Formula & Symmetry & Method & Result \\
\hline
trigonal CaLaCu$_{2}$Si$_{2}$ & P-3m1 & r2SCAN & quadrupole coupling size (La) 19.4 MHz; highest NQR line (La) 4.16 MHz; field gradient Vzz (Cu) 5.99 ×10²¹ V/m²; field gradient's asymmetry (Cu) 0.00; quadrupole coupling size (Cu) 31.8 MHz; highest NQR line (Cu) 15.9 MHz \\
monoclinic Pd$_{2}$Pt$_{8}$Ge & C2/m & r2SCAN & quadrupole coupling size (Ge) 18.4 MHz; highest NQR line (Ge) 2.87 MHz \\